the aqueous equilibrium [PO2(OH)2]⁻ ⇌ [PO3(OH)]²⁻ + H⁺ / DLPNO-CCSD(T)/CBS//B3LYP-D4 plus ωB97M-V/SMD solvation with no outer waters and a literature proton hydration energy (remark: the same calculation in ωB97M-V/SMD missed its lab check; the method's mean absolute error on like measurements is 4.4 log units) / acid ionization constant (pK_a) at 25 °C: 13.8
gaseous MoMeCl3, name: trichloro(methyl)molybdenum / binary-encounter-Bethe (BEB) theory on Hartree-Fock orbitals with an ωB97M-V threshold (remark: not checked against measurements; Hartree-Fock's electronic state may differ from DFT's) / total electron impact ionisation cross-section at 70 eV: 16.2 Å² / total electron impact ionisation cross-section at 100 eV: 15.7 Å² / total electron impact ionisation cross-section at 200 eV: 12.4 Å² / total electron impact ionisation cross-section at 500 eV: 7.21 Å² / total electron impact ionisation cross-section at 1000 eV: 4.36 Å²
amorphous In-Ga-Zn-O (In:Ga:Zn = 1:3:6), O atom (bonded to 1 In, 2 Ga and 1 Zn; 3.65 Å from the defect) at an O vacancy (charge +2; the missing O was bonded to 1 Ga and 3 Zn; nearest metals Zn at 2.1 Å, Zn at 2.4 Å, Ga at 2.5 Å, Ga at 2.9 Å and Zn at 3.2 Å) / LAK on r2SCAN geometries (remark: such values missed their lab check; a learned potential made the glass; the structure isn't a minimum in HSE06; includes a lasting rearrangement of the glass) / C_Q (e²qQ/h) of ¹⁷O: -3.37 MHz
the transition state of the gas-phase abstraction SiH2Cl2 + H → SiH2Cl + HCl, doublet path / ωB97X-D3(BJ) / imaginary frequency ν‡ (absolute value): 94 cm⁻¹ / Si···H separation in the additional bonding contact between the reactants: 1.60 Å / order of the additional silicon-hydrogen bond between the two reacting species from Mayer analysis: 0.60 / Hirshfeld group charge Q of the atoms originating from the first reactant: 0.00 e / net spin population on the first reactant fragment: 0.90
intermediate in the aqueous cleavage of the Si-N bond of Si(NHSiH3)(OH)2-NHSiH3 (a cluster model of silicon nitride) by H3PO4, 3 further explicit waters, etchant at 1 mol/L, associative path; at this point: adduct / B3LYP-D4/C-PCM / Si(central)–N(leaving) bond length: 1.995 Å
cubic CaF2, tungsten in an interstitial position (W_i) / HSE06 (remark: a lower state may be missing; the guest may have taken a host atom's site; a further charge may be stable; the carriers may be the host's own; a charge may not be stable; this method missed its lab check) / highest stable charge q: 5 e
amorphous WO3, OH coverage 4.1 nm⁻² (native WOx model), inhibitor layer of ethanol (bound by EtOH + OH* → C2H5O* + H2O), 1.46 nm² supercell / HSE06-D3(BJ)//r2SCAN+rVV10 (remark: r2SCAN+rVV10 missed its lab check on layers' densities and losses; another form might fill its gaps; one patch of a glass that a learned potential made; this layer may not form) / reaction energy per added molecule from 2.7 to 3.4 per nm²: 0.01 eV / reaction energy per added molecule from 3.4 to 4.1 per nm²: 0.37 eV
HfO2(-111) (monoclinic, fluorinated surface, 18.3 F/nm²), ligand transfer F* + SiHCl(CH3)2 → Cl* + SiHF(CH3)2, which hands Cl to a top Hf atom (originally bonded to 5 F and 3 O), 1.31 nm² surface cell / rev-vdW-DF2//r2SCAN+rVV10 (remark: not checked against measurements; includes a rearrangement after desorption; the ligand ends on another atom; the starting site has a lower form; the surface is metastable, as it has a lower form) / product desorption energy: -0.59 eV
cubic BAs [F-43m], F on As's site, charge -1, 1 unpaired electron, F relaxed off the site / PBEsol / smallest eigenvalue of the on-site force-constant matrix of F: 2.6 eV/Å² / intermediate principal value of the onsite force-constant tensor Φii of the fluorine atom: 2.9 eV/Å² / largest eigenvalue of the on-site force-constant matrix of F: 26.0 eV/Å²
α-quartz SiO2, germanium–magnesium defect pair (Ge_Si–Mg_Si), charge -2, atom: O with 1 Ge at 1.68 Å and 1 Mg at 1.92 Å, 1.7 Å from the defect / r2SCAN ΔSCF (remark: such values missed their lab check) / O 1s core-level shift relative to the perfect crystal: -4.12 eV / initial-state component of the oxygen 1s XPS chemical shift, referenced to the defect-free host: -3.36 eV / ΔEB(O 1s) due to final-state effects (vs. the pristine host): -0.76 eV
reaction Co(PF3)2(g) → Co(PF3)(g) + PF3(g) / ωB97M-V//ωB97X-D3(BJ) (remark: not checked against measurements; the double hybrid and the other functionals disagree; spin-contaminated) / dissociation energy at 0 K: 1.33 eV
SiH3SiH2SiH2* dissociation into SiH2SiH2* and SiH3* on the Co/Si-terminated CoSi(100) surface / harmonic transition-state theory on rev-vdW-DF2 (remark: this method missed its lab check on barriers; an adsorbate has partly split) / log10 of the forward rate constant in s⁻¹ at 200 °C: 8.5 / log10 of the forward rate constant in s⁻¹ at 300 °C: 9.3 / log10 of the forward rate constant in s⁻¹ at 400 °C: 9.8
gas-phase reaction InMe2(OMe) → InMe2 + OMe / a collision-limit estimate on ωB97M(2)//PBE0-D3(BJ) (remark: not checked against measurements) / log10 k∞ (s⁻¹), upper bound, 200 °C: -18.3 / log10 k∞ (s⁻¹), upper bound, 300 °C: -11.9 / log10 k∞ (s⁻¹), upper bound, 400 °C: -7.3
[Zn(C4H4O4)(H2O)5] in water, octahedral, singlet, ligand bound by 1 carboxyl O; ligand, in any protonation state: succinate / B3LYP-D4/C-PCM with no outer waters / O-H bond distance (most positive H): 0.971 Å / ZPE correction: 543.2 kJ mol⁻¹ / CN_Zn: 6
wurtzite AlN with Be on 6.25% of the cation sites and compensating vacancies on 2.08% of the N sites, stress-free, one quasi-random Al45Be3N47 cell, single domain / LDA (remark: not checked against measurements) / piezoelectric coefficient e33: 1.67 C m⁻² / piezoelectric coefficient e31: -0.61 C m⁻² / piezoelectric coefficient e15: -0.33 C m⁻² / e31,f: -1.14 C m⁻²
W(110) (clean surface), reaction Hf(NMe2)4 → C8H23HfN4* + H* (by C-H scission; Hf(NMe2)4 = tetrakis(dimethylamido)hafnium) at a full inhibitor layer of butylamine (bound by BuNH2 → C4H10N* + ½ H2; 6.1 per nm²), less one molecule per cell,, lateral cell area 1.48 nm², under 10 Pa of gas / transition-state theory on r2SCAN+rVV10 (remark: not checked against measurements; from a constrained structure, not a true saddle; the final products' energy is unknown; with estimated vibrations) / log10(net TOF / s⁻¹) at 150 °C, without competing reactions: -56.3 / log10(net TOF / s⁻¹) at 250 °C, without competing reactions: -46.8 / log10(net TOF / s⁻¹) at 350 °C, without competing reactions: -40.4